compound, space group, case, theory, remark, result, measured
Zn5S4Se, R3m, -1.5% uniaxial strain along [11-20], GGA-PBE, -, hole conductivity effective mass (directional harmonic mean) 0.400 mₑ; strain-induced change in total energy 1.368 meV per atom; σ_uniaxial (tensile > 0) -1.319 GPa, -
orthorhombic K2ZrO3, "Pnma, orthorhombic", -, GLLB-SC, -, hole conductivity effective mass (directional harmonic mean) 3.066 mₑ, -
CuPt-ordered InGaP2, R3m, +1.5% uniaxial strain along [0001], revPBE+D3(BJ), -, hole conductivity effective mass (directional harmonic mean) 0.188 mₑ; strain-induced change in total energy 2.053 meV per atom; σ_uniaxial (tensile > 0) 1.920 GPa, -
monoclinic In2GaAl3N6, "Cm, monoclinic", -, PBE+D3, doubtful, hole conductivity effective mass (directional harmonic mean) 0.588 mₑ, -
monoclinic ordered Sc0.6In0.4N, "C2/m, monoclinic", -, DFT-LDA, -, hole conductivity effective mass (directional harmonic mean) 0.479 mₑ, -
RbBr, Fm-3m, on the lattice of KBr, GLLB-SC, -, hole conductivity effective mass (directional harmonic mean) 1.440 mₑ, -
orthorhombic ordered W0.75Mo0.25S2, "Imm2, orthorhombic", "uniaxial strain ∥ [100]: +2%, transverse dimensions constant", vdW-DF-cx, -, hole conductivity effective mass (directional harmonic mean) 0.618 mₑ, -
Ba2ScNbO6, Pmm2, -, r²SCAN, -, hole conductivity effective mass (directional harmonic mean) 1.684 mₑ, -
rhombohedral GaP, "R-3m, rhombohedral", at a pressure of 4 GPa, GGA-PBE, -, hole conductivity effective mass (directional harmonic mean) 0.245 mₑ, GaP (F-43m) at ambient pressure: hole mass 0.6 m_e (single value)
rhombohedral CdSnO3, "R32, rhombohedral", "(11-20)-plane biaxial strain: +3%, cell clamped out of plane", GGA-PBE, doubtful: the gap is so narrow that the bands may be inverted, hole conductivity effective mass (directional harmonic mean) 1.494 mₑ, -
cubic SnS2, "Fd-3m, cubic", "uniaxial strain ∥ [111]: +1.6%, transverse dimensions constant", GGA-PBE, -, hole conductivity effective mass (directional harmonic mean) 0.842 mₑ, -
K3BaSe2Cl, P4/mmm, -, GGA-PBEsol, doubtful, hole conductivity effective mass (directional harmonic mean) 0.520 mₑ, -